Calculated properties

According to DFT-r2SCAN, a scandium atom occupying a gallium lattice site neighboring a silicon atom occupying a gallium lattice site in wurtzite gallium(III) nitride (space group P6$_3$mc) (charge +1, C1 symmetry, local vibrational mode: the highest of 7, mainly a stretch of N-Si) has a share of the mode's kinetic energy (on an N 1.75 Å from the defect's Si) of 0.67, a share of the mode's kinetic energy (on the defect's Si) of 0.20 and an angle of the motion from the c axis (for the defect's Si) of 71 degrees.
According to DFT-r2SCAN, Ge_Ga at the As core of the 30° Shockley partial dislocation in GaAs (gallium(III) arsenide) (space group F$\bar{4}$3m) (Burgers vector 1/6⟨112⟩, line along ⟨110⟩, glide plane (111), core structure: glide set, with its core atoms paired along the line, one defect per 16.0 Å of line) (remark: this method missed its lab check in Si; includes the potential of a charged line, which depends on the cell) has a binding energy to the dislocation (positive if they attract, Fermi level 0.1 eV above the valence band) of 0.01 eV and a binding energy to the dislocation (positive if they attract, Fermi level 0.65 eV above the valence band) of 0.46 eV.
At the DFT-HSE06 level, a Si dangling bond (backed by two O and one Si) with added F near the interface of SiO2 on Si(001) (model 2) (0.9 Å into the amorphous SiO2 from interface 1) (remark: one site in one model; shallow levels aren't counted; a lower structure may be missing) shows a stable charge across the gap of Si of 0.00 e.
According to r²SCAN+rVV10, a surface Hf atom (bonded to 6 O, and to O of the adsorbate; 1.9 Å below the adsorbate-free surface's top heavy atom; one of 2 alike) beside the adsorbed product of the step W(CO)6 → W(CO)5* + CO on hydroxylated monoclinic HfO2(-111), with 2.3 terminal OH and 2.3 bridging OH per nm² (coverage 0.76 per nm²) (remark: the product may have lower forms) has a shortest bond length Hf-O of 2.01 Å, a longest bond length Hf-O of 2.23 Å and a bond length Hf-O (to the adsorbate) of 2.47 Å.
At the PBE0-D3(BJ) on r²SCAN+rVV10 geometries level, the reaction B-O + CH3OH → B-OCH3 + H-O of one molecule with one B-O bond in borophosphosilicate glass with three B and two P to 14 Si (modelled as Si28B6P4O75) (at one 1.36 Å bond picked as typical, with the attacked B bonded to 3 O, and the leaving O to 1 B and 1 Si at an angle of 139° to the bond) (remark: barely checked against measurements; the glass is a bond-switching model; probably about 0.2 eV too low, to judge by coupled cluster on molecules) shows a transition-state energy (relative to the free gas and the empty glass) of 1.28 eV.
At the r²SCAN+rVV10 level, the etch step (*Si)GeH3 + H(g) → *Si• + GeH4(g) (H• breaking the last Ge-Si back bond, from the Ge side; once the site has reacted with 2 H2) on Si$_{0.5}$Ge$_{0.5}$(100)-2×1 with one H saturating the dangling bond of each dimer atom (at a site with one Ge that starts bonded to H at 1.53, H at 1.53, H at 1.54 and Si at 2.40 Å, whose 2.40 Å bond breaks, 1.22 nm² cell) (remark: its k-points omit Γ, so the gap may be too wide; one random arrangement of the alloy) shows a highest occupied level of the slab (before the step, relative to vacuum) of -5.11 eV and a lowest unoccupied level of the slab (before the step, relative to vacuum) of -3.30 eV.
At the r²SCAN+rVV10//rev-vdW-DF2 level, CH$_3$N(CH$_3$)CH$_2$CHNCH$_3$ adsorbed on the (10$\bar{1}$1) facet of Ni$_2$Al$_3$ with Al as the terminating layer (remark: the same calculation in rev-vdW-DF2 missed its lab check) shows an adsorption energy (negative if bound) of -3.24 eV and a formation energy (against CH4(g), NH3(g) and H2(g)) of 3.53 eV.
At the transition-state theory with Eckart tunneling on PW6B95-D3(BJ)//ωB97X-D3(BJ) level, the gas-phase protolysis BHCl2 + H2 → BH2Cl + HCl (remark: the same calculation in ωB97M-V missed its lab check on rates) shows a log10 of the rate constant in cm³ molecule⁻¹ s⁻¹ (100 °C, high-pressure limit) of -31.2, a log10 of the rate constant in cm³ molecule⁻¹ s⁻¹ (200 °C, high-pressure limit) of -27.1, a log10 of the rate constant in cm³ molecule⁻¹ s⁻¹ (300 °C, high-pressure limit) of -24.4 and a log10 of the rate constant in cm³ molecule⁻¹ s⁻¹ (400 °C, high-pressure limit) of -22.5.
At the transition-state theory on RPBE with PBEsol's prefactor level, a V adatom on Pd(100) (remark: the same calculation in r2SCAN+rVV10 missed its lab check on barriers; the adatom is metastable, as it's lower once it enters or rearranges the surface; the program warned about an electronic state; the slab's magnetism may be an artefact) shows a rate per path of hopping in the easiest direction (25 °C) of 7.3e-11 s⁻¹, a rate per path of hopping in the easiest direction (100 °C) of 3e-06 s⁻¹, a rate per path of hopping in the easiest direction (250 °C) of 0.54 s⁻¹ and a rate per path of hopping in the easiest direction (400 °C) of 440 s⁻¹.
At the PBEsol on r²SCAN geometries level, germanium diffusion by exchange with a vacancy in PtAl$_2$ (platinum dialuminide) (space group Fm$\bar{3}$m) (on Al's site, paired with a vacancy of Al, rich limits set by the pure elements or spontaneous vacancies, ignoring other compounds) (remark: the same calculation in r2SCAN missed its lab check; diffusion in real samples may be far faster) shows an activation energy of diffusion with equilibrium vacancies (Pt-rich) of 2.24 eV and an activation energy of diffusion with equilibrium vacancies (Al-rich) of 3.54 eV.
According to a mean-field microkinetic model on RPBE//rev-vdW-DF2 (worse than guessing on published processes), thermal ALD of CoSi2 on Co/Si-terminated CoSi2(110) from Co(acac)3, then SiH4 (doses: 10 Pa for 2 s then 100 Pa for 10 s, with 5 s purges, acac: acetylacetonate) (remark: this model missed its lab check; the model has no sink for the precursor's carbon, so any that stays limits growth; no growth of CoSi2; that may be false, as this functional puts deposition too far uphill) has a net Co growth per cycle (200 °C) of 0.00 atoms/nm², a net Si growth per cycle (200 °C) of 0.00 atoms/nm², a net Co growth per cycle (300 °C) of 0.00 atoms/nm², a net Si growth per cycle (300 °C) of 0.00 atoms/nm², a net Co growth per cycle (400 °C) of 0.00 atoms/nm² and a net Si growth per cycle (400 °C) of 0.00 atoms/nm².
According to PBE0-D3(BJ)//ωB97X-D3(BJ), the gas-phase dissociation MnCp(CO)2(NH3) → MnCp(CO)(NH3) + CO (remark: not checked against measurements; the double hybrid and the other functionals disagree; a ground state's spin is unsure) has a bond dissociation energy at 0 K of 1.57 eV.
At the ωB97M-V//ωB97X-D3(BJ) level, the gas-phase reaction Ru(EtCp)(dmpd) + SiH(NH2)3 → RuH(EtCp) + Si(NH2)3(CH(C(CH2)(CH3))2) (second reactant: a molecular model of a hydride on nitride; surface modeled: silicon nitride; dmpd: 2,4-dimethylpentadienyl) (remark: not checked against measurements) shows a reaction enthalpy at 298 K of 282.7 kJ/mol, a Gibbs energy of reaction at 100 °C and 1 bar of 264.2 kJ/mol, a Gibbs energy of reaction at 200 °C and 1 bar of 259.7 kJ/mol, a Gibbs energy of reaction at 300 °C and 1 bar of 255.2 kJ/mol and a Gibbs energy of reaction at 400 °C and 1 bar of 250.8 kJ/mol.
At the optB88-vdW//rev-vdW-DF2 level, adsorbed Al(CH$_3$)$_2$Cl splitting into adsorbed Al(CH$_3$)Cl and adsorbed CH$_3$ on the Al-terminated (110) facet of Al$_3$Ta, precovered with 3.6 N(CH$_3$)$_2$ nm⁻² (1.4 nm² cell) (remark: the same calculation in rev-vdW-DF2 missed its lab check on clean surfaces' barriers; the layer rearranges into a higher form than its reference, and a lower one may exist) shows an activation barrier from the adsorbed reactant of 0.54 eV and an energy of the transition state relative to the gas-phase reactant of -0.17 eV.
According to harmonic transition-state theory on RPBE//rev-vdW-DF2, the surface reaction (CH₃)₂NNH₂(ads) → N(CH₃)₂(ads) + NH₂(ads) on CO-covered Ir(111) (7.8 CO per nm²) (surface cell area 1.03 nm²) (remark: the layer rearranges into a higher form than its reference, and a lower one may exist; may be too fast, as any rise to the separated fragments isn't counted; the reactant is unbound in this method, so this means little) has a log10 of the forward rate constant in s⁻¹ (200 °C) of 5.7, a log10 of the forward rate constant in s⁻¹ (300 °C) of 7.2 and a log10 of the forward rate constant in s⁻¹ (400 °C) of 8.3.
According to r²SCAN+rVV10//rev-vdW-DF2, SiH$_3$ adsorbed on Si-terminated PtSi(011) (axes b < a < c) precovered with 17.7 Pt per nm² (1.58 nm² cell) (remark: the same calculation in rev-vdW-DF2 missed its lab check on clean surfaces; a bond is so stretched that an adsorbate may be little more than its pieces) has a formation energy (against SiH4(g) and H2(g)) of -1.92 eV and a change in adsorption energy from the clean surface (positive if weaker) of -0.87 eV.
According to ωB97M-V/C-PCM//B3LYP-D4, the wet-etch step in which aqueous HF$_2$⁻ breaks the Zr-O bond of the ZrO$_2$ cluster model Zr(OH)$_3$-OZr(OH)$_3$ (6 further explicit waters, etchant at 1 mol/L, an alternative to the lowest path found, a path on which the metal first binds the new group) (remark: this method missed its lab check; the metal has fewer neighbors than in many solids, so may react far more easily than its film; the metal may hold too few waters; ωB97M-V's barriers on metals are below measured ones; forms with a further bridge, which can be much lower, were left out) has a Gibbs energy barrier at 25 °C (largest rise from the reactants or any minimum reached first) of 54.6 kJ/mol.
At the LAK on r²SCAN geometries level, an O atom (bonded to 1 In, 1 Ga and 2 Zn; 3.83 Å from the defect) at interstitial H (charge +1; as a hydroxyl; nearest metals Zn at 2.5 Å, In at 2.7 Å, Zn at 3.0 Å, Zn at 3.1 Å and Ga at 3.4 Å) in reduced-density amorphous InGaZnO$_4$ (ρ = 5.24 g cm⁻³) (remark: such values missed their lab check; a learned potential made the glass; includes a lasting rearrangement of the glass) shows a quadrupole coupling C_Q of ¹⁷O of -1.11 MHz.
At the DFT-HSE06 level, V_Si near the interface of HfO$_2$/SiO$_2$ on Si(110) (6.5 Å into the Si from interface 1, the upper (110) face of Si against SiO2, at a site bonded to 4 Si, Fermi level at the VBM of Si, against Si) (remark: one site in one model; a nearby site is lower; a lower state of another sort isn't counted; not checked against measurements) shows a formation energy (charge +2) of 3.66 eV, a formation energy (charge +1) of 3.46 eV and a formation energy (charge -1) of 4.34 eV.
At the PBEsol on HSE06 geometries level, a chromium atom occupying a titanium lattice site in anatase titania (charge +2, spin 1, about Cs symmetry, nucleus: Cr with 6 O at 1.62 to 2.06 Å, part of the defect and with the most spin) (remark: not checked against measurements; a lower, rearranged state exists; the ground state is unsure; not a gapped ground state in this method) shows a quadrupole coupling eQVzz/h of ⁵³Cr of -10.3 MHz.
According to optB88-vdW on rev-vdW-DF2 geometries, an ordered monolayer of the thiol C12H23F3S (R-SH → RS* + H*, R = 12,12,12-trifluorododecyl, H* on a surface anion) on unmodified AlN (10$\bar{1}$0) surface (remark: this kind of calculation missed its lab check) has a packing density with the lowest energy per molecule (out of 2.59, 3.24 and 4.32) of 3.24 molecules/nm².
At the rev-vdW-DF2//r²SCAN+rVV10 level, the reaction N-H* + SiMe(OMe)3 → N-SiMe(OMe)2* + MeOH (first ligand exchange) on β-Si$_3$N$_4$(0001) terminated with 6.0 NH$_2$ and 6.0 NH groups per nm² (1.50 nm² cell) (remark: not checked against measurements) shows an adsorption energy before reaction (negative if bound) of -0.61 eV, a reaction energy (from the separated reactants to the separated products) of -0.02 eV, a reaction energy (from the separated reactants to the adsorbed products, before desorption) of -0.16 eV and a desorption energy of the gaseous product of 0.13 eV.
At the DFT-r2SCAN level, an O atom (bonded to 2 In and 2 Ga; 2.79 Å from the defect) at an O vacancy with one H 3.6 Å away (charge -1; as H on metal; the missing O was bonded to 3 In and 1 Ga; the metals nearest to the vacant site are Ga at 1.3 Å, In at 1.7 Å, In at 2.6 Å, In at 2.6 Å and In at 3.7 Å) in amorphous In-Ga-O with In:Ga = 3:1 (remark: such values missed their lab check; a learned potential made the glass; metals trap two of the electrons, and in HSE06 such forms are almost never as stable as charge +1) shows a quadrupole coupling C_Q of ¹⁷O of -2.18 MHz and a field-gradient asymmetry η of 0.65.
According to HSE06 on r²SCAN+rVV10 geometries, wz-ZnO with a cation-site Cd concentration of 8.33% ((0001) film at -1% biaxial strain, one quasi-random Zn44Cd4O48 cell, uniform polarization reversal through the layered hexagonal structure) has a calculated band gap (at the transition state) of 2.71 eV.
At the DFT-HSE06 level, a mercury atom occupying a magnesium lattice site in MgO (magnesia) (space group Fm$\bar{3}$m) (charge +2, spin 1, about Oh symmetry, nucleus: Mg with 6 O at 2.05 to 2.16 Å, 3.05 Å from the atom with the most spin, mean of 12 alike) (remark: the isotropic part lacks core polarization) shows a principal ²⁵Mg hyperfine value (smallest in size) of 0.42 MHz, a principal ²⁵Mg hyperfine value (middle in size) of 0.56 MHz and a principal ²⁵Mg hyperfine value (largest in size) of 0.66 MHz.
According to rev-vdW-DF2, the ZrSSe-on-ZrS$_2$ bilayer, AbC CbA stacked, with the ZrSSe layer ordered S-Zr-Se upward (sites lettered from the bottom, anions in capitals, strained to a common lattice) (remark: not checked against measurements; sensitive to the choice of valence shells) has an energy relative to AbC AcB stacking of 59.07 meV per unit cell and an interlayer spacing between the facing atomic planes of 3.444 Å.
According to PBEsol on r²SCAN geometries, Ni migration by the vacancy mechanism in NbB2 (space group P6/mmm) (on Nb's site, paired with a vacancy of Nb) (remark: the same calculation in r2SCAN missed its lab check) has an activation energy of diffusion at a fixed vacancy concentration of 5.00 eV.
According to RPBE on rescaled r²SCAN geometries (VASP), Mg replacing Ag at the coherent twin interface with (111) twin plane in Ag (elemental silver) (space group Fm$\bar{3}$m) (relative to its site in the bulk) (remark: not checked against measurements) has a site energy (0.0 Å from the fault's middle, in hexagonal stacking) of -0.009 eV and a site energy (2.4 Å from the fault's middle, in cubic stacking) of -0.002 eV.
According to HSE06 (partly with r²SCAN force constants) + T-matrix and Boltzmann transport, substitutional iridium in germanium-I (neutral, 1 unpaired electron, 1e20 defects/cm³) (remark: the same calculation in r2SCAN missed its lab check; leaves out scattering by the defect's spin or reorientation; from a small supercell, whose images affect the defect strongly) has a lattice thermal conductivity at 300 K (free paths limited by boundaries to 20 nm) of 6.42 W/(m K), a lattice thermal conductivity at 300 K (free paths limited by boundaries to 100 nm) of 11.3 W/(m K) and a lattice thermal conductivity at 300 K (free paths limited by boundaries to 1000 nm) of 16.9 W/(m K).
At the r²SCAN+rVV10 level, F/graphene (single atom, free-standing sheet, C₆-ring vacancy with its 6 edge atoms replaced by O) (at the transition state for passing through) (remark: an electronic state is unsure) shows a distance from the sheet's mid-plane of 0.00 Å, a Bader charge of F of -0.43 e, a magnetic moment in the PAW sphere of F of 0.48 μB, a shortest distance from the guest F to the sheet's O of 2.81 Å, a largest displacement of an atom of the sheet of 0.01 Å and a deformation energy of the sheet of 0.01 eV.
According to r²SCAN-D4//ωB97X-D3(BJ), the gas-phase oxidative addition Ir(acac) + CH4 → IrH(acac)(CH3) (acac: acetylacetonate) (remark: the same calculation in ωB97M-V missed its lab check on transition metals' reaction enthalpies) has a reaction enthalpy at 298 K of -152.4 kJ/mol.
At the rev-vdW-DF2//r²SCAN+rVV10 level, the etch step (*Si)2(*SiCl)SiCl + Cl(g) → (*Si)2SiCl2 + *SiCl• (Cl• breaking the Si-Si dimer bond; biaxially strained by +2%) on dimer-reconstructed Si(100)-(2×1) surface with each dimer atom capped by one Cl (1.23 nm² cell) (remark: not checked against measurements; the product isn't quite the equation's; without the halogen atom's spin-orbit coupling) shows a reaction energy (from the separated reactants to the product, at the best site found) of -1.89 eV.